Relaxed structures from a DFT study of Mn on Al's site at the As core of the perfect 60° dislocation in AlAs (F-43m)

They can include metastable forms and reference structures, such as a clean host or a free molecule. Learned potentials proposed many of the starting structures, and made any amorphous part.

The defect in the dipole's cell (Al287As288Mn, charge +3, net moment 5 μB), relaxed in r2SCAN:
576
Lattice="18.933 -19.7561 -0.9002 22.6942 19.7561 0.4501 0 0 16.0645" pbc="T T T"
As 24.807 -0.426 -0.234
As 23.013 -3.693 0.012
Al 18.348 -2.865 -0.001
Al 25.327 -2.856 0.013
Al 23.186 -6.156 0.138
As 16.104 -3.748 0.08
As 20.685 -16.874 0.18
Al 16.146 -16.07 0.243
Al 23.05 -16.038 0.164
As 23.207 -13.567 0.22
Al 18.594 -12.751 0.246
As 25.615 -10.255 0.231
Al 20.938 -9.447 0.213
As 20.877 -6.982 0.156
As 27.968 -6.898 0.202
Al 16.273 -6.21 0.208
As 30.358 -3.413 0.163
As 16.299 -13.616 0.299
Al 25.553 -12.743 0.251
As 18.635 -10.288 0.251
Al 14.083 -9.568 0.331
Al 27.956 -9.412 0.277
As 14.036 -7.144 0.301
Al 30.31 -5.975 0.256
Al 11.697 -3.379 0.338
Al 32.908 -2.76 0.445
As 11.328 -0.966 0.42
As 11.778 -10.326 0.465
Al 9.442 -6.464 0.581
As 40.533 -0.441 0.571
Al 35.989 0.423 0.625
As 7.122 -7.1 0.691
As 9.442 -4.072 0.706
As 33.594 -0.367 0.691
Al 5.13 -2.851 0.818
As 36.534 2.841 0.759
Al 32.188 3.926 0.932
Al 34.486 7.013 0.869
As 5.686 -0.416 0.997
Al 1.283 0.443 0.987
As 32.167 6.327 0.98
Al 8.021 0.449 1.093
As 29.924 3.098 1.053
Al 29.831 10.241 1.076
As 8.832 2.806 1.16
Al 27.574 7.059 1.16
As 27.53 9.482 1.178
Al 11.326 3.53 1.339
As 11.323 6.052 1.285
As 25.317 6.18 1.294
Al 13.664 6.967 1.337
As 13.673 9.477 1.266
As 20.68 9.453 1.329
Al 16.025 10.292 1.321
Al 22.988 10.289 1.286
As 23.043 12.747 1.309
As 16.096 12.775 1.314
Al 18.459 13.574 1.34
Al 25.343 13.601 1.252
As 25.518 16.061 1.323
Al 25.451 3.737 1.363
As 18.41 6.168 1.393
Al 20.724 6.994 1.368
As 18.677 16.037 1.391
Al 21.057 16.885 1.378
As 16.249 2.863 1.496
As 23.205 2.861 1.478
Al 18.568 3.71 1.494
Al 16.736 0.432 1.74
Al 23.61 0.428 1.738
As 14.485 -0.497 1.784
As 21.337 -0.428 1.775
As 28.255 -0.364 1.752
As 19.512 -3.705 2.033
Al 21.797 -2.866 1.996
Al 30.257 0.909 2.007
As 26.614 -3.641 2.063
Al 14.987 -2.939 2.089
Al 28.966 -2.756 2.107
As 17.236 -16.911 2.239
Al 19.56 -16.037 2.197
As 19.728 -13.575 2.248
Al 22.05 -12.735 2.227
As 22.103 -10.265 2.223
Al 24.428 -9.435 2.227
As 17.421 -7.011 2.222
As 24.394 -6.959 2.162
Al 19.705 -6.166 2.158
Al 26.724 -6.119 2.187
Al 15.201 -12.778 2.321
As 15.217 -10.34 2.34
As 29.12 -10.297 2.304
Al 17.493 -9.471 2.264
As 31.484 -6.873 2.289
As 12.89 -4.081 2.284
Al 12.916 -6.481 2.354
Al 33.871 -6.129 2.417
Al 10.626 -9.599 2.504
As 34.047 -3.651 2.458
Al 36.489 -2.868 2.505
As 10.611 -7.191 2.555
As 37.061 -0.447 2.618
Al 39.438 0.413 2.59
Al 6.024 -6.258 2.714
Al 8.359 -3.15 2.699
Al 32.669 0.682 2.738
As 6.073 -3.814 2.803
Al 35.526 3.76 2.785
As 33.231 3.051 2.912
As 35.598 6.186 2.854
As 11.177 -0.92 2.958
As 2.313 -0.409 3.023
Al 4.665 0.472 3.031
Al 31.025 7.073 3.011
As 8.793 -0.724 3.069
As 5.241 2.892 3.097
Al 7.648 3.687 3.147
Al 28.771 3.886 3.091
As 28.732 6.295 3.15
As 30.989 9.483 3.063
As 7.776 6.162 3.178
Al 26.401 10.294 3.202
As 26.421 12.735 3.246
Al 10.145 6.945 3.266
Al 24.168 7.003 3.308
As 17.192 9.459 3.337
As 24.116 9.452 3.287
Al 19.525 10.277 3.338
Al 12.508 10.357 3.255
As 19.594 12.742 3.347
Al 21.922 13.579 3.327
As 12.643 2.805 3.414
As 26.598 2.901 3.373
As 14.88 6.157 3.367
As 21.882 6.161 3.379
Al 17.22 6.988 3.389
As 22.134 16.039 3.388
Al 24.463 16.916 3.351
As 19.756 2.867 3.525
Al 15.009 3.687 3.47
Al 22.044 3.709 3.475
Al 13.188 0.416 3.653
Al 27.038 0.492 3.715
As 17.867 -0.428 3.799
As 24.807 -0.428 3.784
Al 20.151 0.428 3.759
As 23.011 -3.695 4.033
Al 18.352 -2.864 4.029
Al 25.326 -2.858 4.031
As 16.107 -3.739 4.126
Al 11.607 -3.197 4.11
As 20.669 -16.868 4.206
Al 23.025 -16.014 4.205
As 23.198 -13.551 4.243
As 25.614 -10.252 4.248
Al 20.937 -9.452 4.231
As 20.875 -6.985 4.176
As 27.97 -6.901 4.217
Al 16.277 -6.204 4.236
Al 23.185 -6.159 4.157
As 30.361 -3.414 4.179
Al 16.148 -16.069 4.262
As 16.297 -13.613 4.322
Al 18.595 -12.753 4.265
Al 25.547 -12.736 4.274
As 18.632 -10.289 4.272
Al 27.957 -9.415 4.292
Al 30.312 -5.977 4.271
Al 14.09 -9.575 4.376
As 14.05 -7.151 4.373
As 11.795 -10.361 4.479
Al 32.914 -2.76 4.46
Al 9.455 -6.419 4.567
As 9.424 -3.999 4.649
As 40.497 -0.441 4.601
Al 36.001 0.424 4.64
As 7.136 -7.079 4.694
As 33.607 -0.368 4.705
Al 5.142 -2.856 4.842
As 36.535 2.846 4.778
Al 32.186 3.919 4.948
Al 34.492 6.986 4.885
As 5.761 -0.423 5.04
Al 1.225 0.454 5.035
As 32.168 6.318 4.997
Al 8.149 0.443 5.088
As 29.923 3.09 5.067
Al 29.84 10.253 5.089
As 8.846 2.814 5.173
Al 27.577 7.063 5.176
As 27.537 9.489 5.192
As 11.322 6.058 5.306
As 25.32 6.182 5.31
As 20.675 9.448 5.345
As 13.671 9.476 5.283
Al 16.024 10.291 5.339
Al 22.983 10.285 5.303
As 23.04 12.745 5.326
As 16.092 12.773 5.331
Al 25.341 13.597 5.27
As 25.525 16.059 5.346
Al 11.333 3.543 5.371
Al 25.452 3.738 5.379
As 18.4 6.158 5.409
Al 13.666 6.967 5.356
Al 20.716 6.987 5.384
Al 18.454 13.572 5.36
As 18.665 16.034 5.414
Al 21.04 16.882 5.408
As 16.229 2.858 5.512
As 23.206 2.86 5.494
Al 18.557 3.697 5.512
Al 16.594 0.413 5.739
As 14.266 -0.49 5.766
As 21.342 -0.431 5.794
As 28.254 -0.368 5.768
Al 23.613 0.428 5.756
Al 21.794 -2.869 6.018
Al 30.258 0.902 6.023
As 19.507 -3.704 6.061
As 26.615 -3.644 6.079
Al 14.91 -2.913 6.089
Al 28.966 -2.759 6.122
Al 19.556 -16.034 6.227
As 22.104 -10.265 6.243
Al 24.429 -9.436 6.247
As 24.395 -6.961 6.179
Al 19.703 -6.165 6.18
Al 26.725 -6.121 6.203
As 12.726 -3.881 6.194
As 17.233 -16.911 6.26
As 19.727 -13.573 6.269
Al 15.198 -12.774 6.348
Al 22.049 -12.733 6.257
As 29.119 -10.295 6.321
Al 17.491 -9.467 6.286
As 17.418 -7.008 6.25
As 31.483 -6.873 6.306
Al 12.859 -6.329 6.337
As 15.215 -10.335 6.384
Al 33.87 -6.128 6.435
Al 10.634 -9.613 6.495
As 10.613 -7.208 6.521
As 34.044 -3.651 6.477
Al 36.485 -2.867 6.529
As 37.053 -0.446 6.644
Al 39.428 0.414 6.626
Al 6.034 -6.262 6.726
Al 8.4 -3.179 6.704
Al 32.672 0.681 6.747
As 6.103 -3.816 6.817
Al 35.525 3.763 6.807
As 33.231 3.051 6.931
As 35.596 6.191 6.885
As 2.314 -0.408 7.032
Al 4.667 0.472 7.046
Al 31.026 7.073 7.024
As 8.903 -0.778 7.059
As 5.235 2.893 7.113
Al 28.772 3.883 7.105
As 30.991 9.483 7.074
Al 7.64 3.687 7.174
As 7.776 6.161 7.191
As 28.733 6.292 7.164
Al 26.401 10.293 7.215
Al 10.143 6.948 7.289
Al 24.167 7.002 7.323
As 24.116 9.452 7.301
Al 12.508 10.358 7.273
As 26.428 12.735 7.259
Al 21.924 13.578 7.346
As 12.627 2.78 7.438
As 26.599 2.899 7.389
As 14.874 6.15 7.386
As 21.881 6.158 7.394
Al 17.217 6.983 7.407
As 17.191 9.455 7.354
Al 19.525 10.275 7.355
As 19.595 12.74 7.364
As 22.139 16.038 7.407
Al 24.47 16.915 7.374
As 19.752 2.864 7.538
Al 14.995 3.678 7.49
Al 22.041 3.705 7.489
Al 27.039 0.492 7.731
As 17.821 -0.426 7.779
As 24.808 -0.429 7.8
Al 13.165 0.395 7.788
Al 20.119 0.421 7.754
As 23.013 -3.695 8.05
Al 18.304 -2.862 8.036
Al 25.328 -2.859 8.047
As 16.044 -3.726 8.127
As 20.678 -16.87 8.227
Al 23.041 -16.031 8.245
Al 20.939 -9.449 8.249
As 20.878 -6.983 8.193
As 27.97 -6.9 8.233
Al 16.247 -6.188 8.247
Al 23.187 -6.158 8.174
As 30.359 -3.415 8.195
As 11.058 -0.925 8.205
Al 16.145 -16.07 8.281
As 16.3 -13.617 8.339
As 23.205 -13.562 8.264
Al 18.594 -12.75 8.283
Al 25.553 -12.745 8.299
As 18.635 -10.288 8.288
As 25.616 -10.258 8.264
Al 27.957 -9.414 8.31
Al 30.311 -5.976 8.287
Al 11.633 -3.316 8.285
Al 14.058 -9.503 8.381
As 13.985 -7.056 8.369
As 11.773 -10.317 8.512
Al 32.907 -2.76 8.477
Al 9.445 -6.569 8.557
As 9.446 -4.199 8.579
As 40.519 -0.441 8.623
As 7.111 -7.125 8.709
As 33.592 -0.367 8.723
Al 35.986 0.425 8.66
As 36.532 2.844 8.797
Al 5.161 -2.863 8.856
Al 34.488 7.021 8.909
Al 8.034 0.451 9.033
Al 32.189 3.93 8.965
As 32.169 6.332 9.015
As 5.711 -0.422 9.064
Al 1.26 0.448 9.068
As 29.925 3.103 9.086
Al 29.823 10.221 9.104
As 8.821 2.804 9.191
Al 27.57 7.05 9.191
As 27.522 9.471 9.207
As 11.318 6.057 9.324
As 25.313 6.174 9.326
As 13.672 9.477 9.3
Al 22.99 10.288 9.319
As 23.05 12.748 9.342
As 16.095 12.774 9.348
Al 25.352 13.601 9.287
Al 11.331 3.54 9.397
Al 25.448 3.732 9.395
As 18.408 6.165 9.424
Al 13.664 6.968 9.376
Al 20.722 6.992 9.399
As 20.682 9.452 9.361
Al 16.025 10.292 9.355
Al 18.458 13.573 9.377
As 18.673 16.036 9.432
As 25.542 16.061 9.364
Al 21.051 16.884 9.43
As 16.241 2.866 9.526
As 23.201 2.857 9.51
Al 18.563 3.705 9.526
As 14.352 -0.48 9.822
As 21.324 -0.431 9.795
As 28.257 -0.363 9.784
Al 16.64 0.425 9.767
Al 23.601 0.424 9.764
Al 21.782 -2.868 10.024
Al 30.256 0.913 10.038
As 19.492 -3.703 10.058
As 26.617 -3.642 10.095
Al 14.893 -2.912 10.129
Al 28.967 -2.756 10.139
Al 19.557 -16.033 10.242
As 24.398 -6.96 10.194
Al 19.695 -6.163 10.188
Al 26.727 -6.119 10.219
As 17.234 -16.913 10.274
As 19.73 -13.572 10.283
Al 22.051 -12.731 10.27
As 22.107 -10.263 10.257
As 29.122 -10.29 10.337
Al 17.487 -9.463 10.295
Al 24.433 -9.436 10.262
As 17.409 -7.004 10.25
As 31.484 -6.869 10.322
As 9.682 -0.934 10.282
Al 15.194 -12.762 10.35
As 15.206 -10.319 10.366
Al 12.843 -6.309 10.408
As 12.707 -3.868 10.381
Al 10.622 -9.566 10.548
Al 33.871 -6.126 10.45
As 34.043 -3.65 10.491
Al 36.483 -2.867 10.542
As 10.581 -7.152 10.601
Al 8.563 -3.212 10.595
Al 39.425 0.414 10.634
Al 6.065 -6.221 10.736
As 37.05 -0.446 10.655
As 6.215 -3.768 10.805
Al 32.667 0.685 10.77
Al 35.524 3.768 10.821
As 33.231 3.054 10.946
As 35.594 6.197 10.896
Al 31.027 7.083 11.045
As 2.357 -0.409 11.068
Al 4.749 0.433 11.139
As 5.262 2.875 11.148
Al 28.772 3.891 11.124
As 30.989 9.494 11.098
Al 7.679 3.664 11.235
As 7.786 6.151 11.211
As 28.734 6.3 11.183
Al 26.414 10.308 11.232
Al 10.149 6.954 11.311
Al 24.172 7.009 11.34
As 24.128 9.461 11.318
Al 12.51 10.363 11.289
As 26.456 12.754 11.272
As 12.661 2.81 11.444
As 26.6 2.903 11.405
As 14.889 6.167 11.402
As 21.886 6.165 11.411
Al 17.226 6.994 11.421
As 17.199 9.464 11.369
Al 19.532 10.281 11.371
As 19.604 12.746 11.38
Al 21.934 13.583 11.362
As 22.158 16.042 11.425
Al 24.495 16.919 11.399
Al 15.007 3.695 11.499
Al 22.044 3.71 11.507
As 19.756 2.869 11.556
Al 27.037 0.494 11.744
As 17.851 -0.425 11.804
As 24.806 -0.427 11.809
Al 13.132 0.397 11.774
Al 20.138 0.427 11.774
Al 18.322 -2.863 12.049
As 16.069 -3.734 12.139
As 23.01 -3.694 12.056
Al 25.325 -2.857 12.059
As 20.677 -16.869 12.239
Al 23.041 -16.02 12.242
As 20.875 -6.983 12.201
As 27.971 -6.897 12.25
Al 23.185 -6.158 12.185
As 30.36 -3.412 12.212
Al 16.145 -16.068 12.29
As 16.298 -13.613 12.342
As 23.206 -13.554 12.276
Al 18.594 -12.75 12.295
Al 25.558 -12.742 12.308
As 18.634 -10.288 12.295
As 25.618 -10.255 12.28
Al 20.938 -9.448 12.26
Al 27.958 -9.411 12.326
Al 16.26 -6.195 12.261
Al 30.312 -5.974 12.304
As 10.971 -0.647 12.291
Al 14.074 -9.54 12.39
As 14.016 -7.109 12.373
Al 11.569 -3.059 12.41
As 11.781 -10.329 12.527
Al 32.909 -2.759 12.493
Al 9.426 -6.358 12.619
As 40.506 -0.44 12.632
As 7.127 -7.066 12.736
As 9.38 -3.935 12.732
As 33.598 -0.366 12.739
Al 35.991 0.426 12.675
As 36.532 2.846 12.81
Al 5.236 -2.834 12.857
Al 34.487 7.011 12.924
As 6.031 -0.489 13.017
Al 32.187 3.927 12.981
As 32.167 6.327 13.031
Mn 8.63 0.318 13.141
Al 1.242 0.449 13.063
As 29.924 3.098 13.101
Al 29.838 10.268 13.123
As 8.945 2.828 13.207
Al 27.578 7.07 13.208
As 27.539 9.497 13.226
As 11.354 6.096 13.341
As 25.322 6.187 13.342
As 13.683 9.496 13.316
Al 22.993 10.292 13.334
Al 25.369 13.604 13.299
Al 11.343 3.589 13.387
Al 25.453 3.742 13.411
As 18.409 6.167 13.441
Al 13.683 6.993 13.389
Al 20.723 6.994 13.416
As 20.685 9.455 13.377
Al 16.033 10.302 13.37
As 16.098 12.782 13.363
As 23.062 12.751 13.356
Al 18.46 13.577 13.391
As 18.671 16.038 13.444
As 25.603 16.058 13.364
Al 21.047 16.885 13.437
As 16.24 2.865 13.543
As 23.208 2.864 13.526
Al 18.562 3.706 13.544
As 14.368 -0.49 13.815
As 21.345 -0.428 13.811
As 28.253 -0.364 13.799
Al 16.652 0.423 13.781
Al 23.615 0.43 13.781
Al 21.795 -2.866 14.038
As 19.51 -3.705 14.07
As 26.614 -3.641 14.109
Al 14.93 -2.915 14.142
Al 30.255 0.908 14.053
As 24.395 -6.959 14.209
Al 19.704 -6.165 14.202
Al 26.724 -6.119 14.235
Al 28.965 -2.756 14.154
As 17.233 -16.909 14.287
Al 19.557 -16.032 14.251
As 19.728 -13.571 14.297
Al 22.05 -12.73 14.282
As 22.104 -10.262 14.272
Al 17.494 -9.471 14.308
Al 24.43 -9.435 14.276
As 17.422 -7.013 14.262
As 31.485 -6.867 14.339
As 12.768 -3.935 14.317
Al 15.2 -12.781 14.364
As 15.22 -10.345 14.378
As 29.123 -10.286 14.355
Al 12.865 -6.365 14.387
Al 10.619 -9.561 14.544
Al 33.872 -6.125 14.467
As 34.044 -3.648 14.508
As 10.582 -7.143 14.588
Al 36.485 -2.867 14.557
Al 39.428 0.416 14.649
As 37.053 -0.446 14.672
Al 6.05 -6.227 14.774
Al 8.443 -3.065 14.848
Al 32.667 0.682 14.783
Al 35.523 3.764 14.837
As 6.149 -3.782 14.876
As 35.596 6.191 14.91
As 2.383 -0.413 15.027
Al 4.787 0.425 14.96
As 33.23 3.051 14.962
As 5.28 2.87 15.121
Al 28.773 3.89 15.138
Al 31.027 7.084 15.058
As 30.989 9.496 15.109
Al 7.697 3.672 15.165
As 7.788 6.157 15.223
As 28.735 6.3 15.198
Al 10.15 6.957 15.315
As 24.125 9.46 15.335
Al 26.41 10.307 15.251
Al 12.511 10.365 15.305
As 26.444 12.75 15.298
As 9.158 -0.736 15.392
As 26.6 2.904 15.421
As 14.884 6.155 15.418
As 21.887 6.166 15.427
Al 17.223 6.988 15.438
Al 24.173 7.01 15.356
As 17.196 9.461 15.385
Al 19.53 10.28 15.386
As 19.603 12.745 15.393
Al 21.934 13.583 15.37
As 22.161 16.041 15.424
Al 24.5 16.919 15.371
As 12.647 2.769 15.46
Al 14.999 3.68 15.52
Al 22.047 3.713 15.522
As 19.76 2.87 15.571
As 17.88 -0.428 15.81
Al 13.282 0.395 15.82
Al 20.159 0.429 15.787
Al 27.038 0.495 15.763
